Calculated properties

Crystal, System, Functional, Remark, "Kinetic isotope effect on the forward rate, hydrogen over deuterium (at 125 °C)", "Kinetic isotope effect on the forward rate, hydrogen over deuterium (at 400 °C)"
threefold-coordinated Si atom (Si_2O≡Si•) near the interface of Al-doped HfO2/SiO2 on Si(001), "0.4 Å into the Si from interface 4, the lower (001) face of Si against SiO2, total charge 0, reaction: Si• + H2 → Si-H + H", r2SCAN + harmonic transition-state theory, "one path at one site in one model; the released atom ends up bonded, not free; an end point may not be fully relaxed; more than one step, with one saddle converged; the path dips below its start; the reactants have a lower arrangement; only H's modes are counted; no tunnelling; the same calculation in HSE06 missed its lab check", 4.6, 2.8